PdAu in R3̄m, #166 was studied in LAK (remark: doubtful), where its average DOS within approximately ±0.4 eV of the Fermi level equals 0.583 states/eV per atom.